## ordered Hf<sub>0.5</sub>Zr<sub>0.5</sub>O<sub>2</sub> in #65, Mn interstitial
DFT (r2SCAN) results
remark: a lower state may be missing
unpaired-electron count n<sub>unp</sub> at a net charge of +4: 3
unpaired-electron count n<sub>unp</sub> at a net charge of +3: 4
unpaired-electron count n<sub>unp</sub> at a net charge of +2: 5
unpaired-electron count n<sub>unp</sub> at a net charge of +1: 4
unpaired-electron count n<sub>unp</sub> at a net charge of -3: 0.0
Mn local moment for q = +4 (PAW sphere): 2.79 Bohr magnetons

## InAlP2 in P-4m2, Sn on In's site
DFT (r2SCAN) results
unpaired-electron count n<sub>unp</sub> at a net charge of +1: 0.0
unpaired-electron count n<sub>unp</sub> at a net charge of 0: 1

## BiSbTe<sub>3</sub> in #10, W interstitial, chemically ordered alloy
r²SCAN+rVV10 results
remark: the spin is unsure; a lower state may be missing
unpaired-electron count n<sub>unp</sub> at a net charge of +3: 3
unpaired-electron count n<sub>unp</sub> at a net charge of +2: 2
unpaired-electron count n<sub>unp</sub> at a net charge of 0: 0.0
W local moment for q = +3 (PAW sphere): 2.08 Bohr magnetons
W local moment for q = +2 (PAW sphere): 1.50 Bohr magnetons

## ZrO2 in Pca21, interstitial Fe
DFT (r2SCAN) results
remark: a lower state may be missing
unpaired-electron count n<sub>unp</sub> at a net charge of +5: 3
unpaired-electron count n<sub>unp</sub> at a net charge of +4: 2
unpaired-electron count n<sub>unp</sub> at a net charge of +3: 1
unpaired-electron count n<sub>unp</sub> at a net charge of +1: 3
unpaired-electron count n<sub>unp</sub> at a net charge of -1: 1
unpaired-electron count n<sub>unp</sub> at a net charge of -2: 0.0

## MgAl2O4 spinel in Fd-3m, Sb on Mg's site
DFT (r2SCAN) results
unpaired-electron count n<sub>unp</sub> at a net charge of +3: 0.0
unpaired-electron count n<sub>unp</sub> at a net charge of +2: 1
unpaired-electron count n<sub>unp</sub> at a net charge of +1: 0.0
unpaired-electron count n<sub>unp</sub> at a net charge of 0: 1
unpaired-electron count n<sub>unp</sub> at a net charge of -1: 0.0
Sb local moment for q = +2 (PAW sphere): 0.21 Bohr magnetons

## ordered Ga<sub>0.75</sub>Al<sub>0.25</sub>P in #215, Br atom occupying a P lattice site, chemically ordered alloy
DFT (r2SCAN) results
unpaired-electron count n<sub>unp</sub> at a net charge of +2: 0.0
unpaired-electron count n<sub>unp</sub> at a net charge of +1: 1
unpaired-electron count n<sub>unp</sub> at a net charge of 0: 0.0
Br local moment for q = +1 (PAW sphere): 0.01 Bohr magnetons

## ordered Mg<sub>0.75</sub>Cd<sub>0.25</sub>Te in #215, Co atom occupying a Cd lattice site, chemically ordered alloy
r²SCAN+rVV10 results
unpaired-electron count n<sub>unp</sub> at a net charge of +1: 4
unpaired-electron count n<sub>unp</sub> at a net charge of 0: 3
unpaired-electron count n<sub>unp</sub> at a net charge of -1: 2
Co local moment for q = +1 (PAW sphere): 2.52 Bohr magnetons
Co local moment for q = 0 (PAW sphere): 2.42 Bohr magnetons
Co local moment for q = -1 (PAW sphere): 1.87 Bohr magnetons

## zinc-blende InSb in #216, Ir atom occupying an In lattice site
r²SCAN+rVV10 results
remark: the spin is unsure
unpaired-electron count n<sub>unp</sub> at a net charge of +1: 1
unpaired-electron count n<sub>unp</sub> at a net charge of 0: 0.0
Ir local moment for q = +1 (PAW sphere): 0.33 Bohr magnetons

## rhombohedral AlLaO<sub>3</sub>, Mg atom occupying an Al lattice site
DFT (r2SCAN) results
unpaired-electron count n<sub>unp</sub> at a net charge of 0: 1
unpaired-electron count n<sub>unp</sub> at a net charge of -1: 0.0

## ordered In<sub>0.25</sub>Al<sub>0.75</sub>As in #215, Li atom occupying an Al lattice site, chemically ordered alloy
DFT (r2SCAN) results
remark: the spin is unsure
unpaired-electron count n<sub>unp</sub> at a net charge of 0: 2
unpaired-electron count n<sub>unp</sub> at a net charge of -1: 1
unpaired-electron count n<sub>unp</sub> at a net charge of -2: 0.0
Li local moment for q = 0 (PAW sphere): 0.03 Bohr magnetons

## ordered AlSb<sub>0.75</sub>As<sub>0.25</sub> in #215, Au atom occupying an Al lattice site, chemically ordered alloy
r²SCAN+rVV10 results
remark: the spin is unsure
unpaired-electron count n<sub>unp</sub> at a net charge of +1: 1
unpaired-electron count n<sub>unp</sub> at a net charge of -1: 1
unpaired-electron count n<sub>unp</sub> at a net charge of -2: 0.0
Au local moment for q = +1 (PAW sphere): 0.10 Bohr magnetons
Au local moment for q = -1 (PAW sphere): 0.13 Bohr magnetons

## luzonite Ga<sub>0.75</sub>Al<sub>0.25</sub>As in #215, Cr atom occupying an Al lattice site, chemically ordered alloy
DFT (r2SCAN) results
unpaired-electron count n<sub>unp</sub> at a net charge of +1: 2
unpaired-electron count n<sub>unp</sub> at a net charge of 0: 3
unpaired-electron count n<sub>unp</sub> at a net charge of -1: 4
unpaired-electron count n<sub>unp</sub> at a net charge of -2: 5
Cr local moment for q = +1 (PAW sphere): 2.59 Bohr magnetons
Cr local moment for q = 0 (PAW sphere): 2.91 Bohr magnetons

## 1T-HfS<sub>2</sub> in #164, Pb atom occupying a Hf lattice site
r²SCAN+rVV10 results
unpaired-electron count n<sub>unp</sub> at a net charge of -1: 1
unpaired-electron count n<sub>unp</sub> at a net charge of -2: 0.0
Pb local moment for q = -1 (PAW sphere): 0.17 Bohr magnetons

## YAG (Y3Al5O12) in Ia-3d, C on O's site
DFT (r2SCAN) results
unpaired-electron count n<sub>unp</sub> at a net charge of +6: 0.0

## tetragonal BaTiO3 in P4mm, Pt on Ba's site
DFT (r2SCAN) results
remark: the perfect host is probably unstable at 0 K; the spin is unsure
unpaired-electron count n<sub>unp</sub> at a net charge of +6: 0.0
unpaired-electron count n<sub>unp</sub> at a net charge of +5: 1
unpaired-electron count n<sub>unp</sub> at a net charge of +1: 1
unpaired-electron count n<sub>unp</sub> at a net charge of 0: 0.0
Pt local moment for q = +5 (PAW sphere): 0.17 Bohr magnetons
Pt local moment for q = +1 (PAW sphere): 0.55 Bohr magnetons

## ordered Mg<sub>0.5</sub>Zn<sub>0.5</sub>Se in #115, Si atom occupying a Se lattice site, chemically ordered alloy
r²SCAN+rVV10 results
remark: the spin is unsure
unpaired-electron count n<sub>unp</sub> at a net charge of +2: 0.0
unpaired-electron count n<sub>unp</sub> at a net charge of -1: 1

## ordered In<sub>0.25</sub>Al<sub>0.75</sub>P in #215, Ba atom occupying an Al lattice site, chemically ordered alloy
DFT (r2SCAN) results
remark: the spin is unsure
unpaired-electron count n<sub>unp</sub> at a net charge of +2: 1
unpaired-electron count n<sub>unp</sub> at a net charge of 0: 1
unpaired-electron count n<sub>unp</sub> at a net charge of -1: 0.0
Ba local moment for q = +2 (PAW sphere): 0.02 Bohr magnetons

## zinc-blende CdTe, Ru atom occupying a Cd lattice site
r²SCAN+rVV10 results
remark: the spin is unsure
unpaired-electron count n<sub>unp</sub> at a net charge of +2: 0.0
unpaired-electron count n<sub>unp</sub> at a net charge of +1: 1
unpaired-electron count n<sub>unp</sub> at a net charge of 0: 2
unpaired-electron count n<sub>unp</sub> at a net charge of -1: 3
Ru local moment for q = +1 (PAW sphere): 0.71 Bohr magnetons
Ru local moment for q = 0 (PAW sphere): 1.48 Bohr magnetons

## GaAl3P4 in P-43m, Co on Al's site, an ordered alloy
DFT (r2SCAN) results
unpaired-electron count n<sub>unp</sub> at a net charge of +1: 1
unpaired-electron count n<sub>unp</sub> at a net charge of -1: 3
Co local moment for q = +1 (PAW sphere): 0.98 Bohr magnetons
Co local moment for q = -1 (PAW sphere): 2.20 Bohr magnetons

## ordered Ga<sub>0.5</sub>Al<sub>0.5</sub>Sb in #115, F atom occupying a Sb lattice site, chemically ordered alloy
r²SCAN+rVV10 results
unpaired-electron count n<sub>unp</sub> at a net charge of +2: 0.0
unpaired-electron count n<sub>unp</sub> at a net charge of 0: 0.0
unpaired-electron count n<sub>unp</sub> at a net charge of -1: 1
unpaired-electron count n<sub>unp</sub> at a net charge of -2: 0.0

## cubic AsB in #216, Rh atom occupying a B lattice site
DFT (r2SCAN) results
remark: the spin is unsure
unpaired-electron count n<sub>unp</sub> at a net charge of +2: 0.0
unpaired-electron count n<sub>unp</sub> at a net charge of +1: 1
unpaired-electron count n<sub>unp</sub> at a net charge of 0: 0.0
unpaired-electron count n<sub>unp</sub> at a net charge of -1: 1
Rh local moment for q = -1 (PAW sphere): 0.34 Bohr magnetons

## cubic O<sub>3</sub>Sc<sub>2</sub> in #206, Co interstitial
DFT (r2SCAN) results
remark: a lower state may be missing
unpaired-electron count n<sub>unp</sub> at a net charge of +4: 1
unpaired-electron count n<sub>unp</sub> at a net charge of +3: 0.0
unpaired-electron count n<sub>unp</sub> at a net charge of +2: 3
unpaired-electron count n<sub>unp</sub> at a net charge of +1: 2
unpaired-electron count n<sub>unp</sub> at a net charge of -1: 0.0
unpaired-electron count n<sub>unp</sub> at a net charge of -2: 1

## ordered In<sub>0.75</sub>Al<sub>0.25</sub>As in #215, Fe interstitial, chemically ordered alloy
r²SCAN+rVV10 results
remark: a lower state may be missing
unpaired-electron count n<sub>unp</sub> at a net charge of +2: 4
unpaired-electron count n<sub>unp</sub> at a net charge of +1: 3
Fe local moment for q = +2 (PAW sphere): 3.22 Bohr magnetons
Fe local moment for q = +1 (PAW sphere): 2.76 Bohr magnetons

## cubic SZn, Fe atom occupying a Zn lattice site
DFT (r2SCAN) results
unpaired-electron count n<sub>unp</sub> at a net charge of +1: 5
unpaired-electron count n<sub>unp</sub> at a net charge of 0: 4
unpaired-electron count n<sub>unp</sub> at a net charge of -1: 3
Fe local moment for q = +1 (PAW sphere): 3.77 Bohr magnetons
Fe local moment for q = 0 (PAW sphere): 3.43 Bohr magnetons
Fe local moment for q = -1 (PAW sphere): 2.70 Bohr magnetons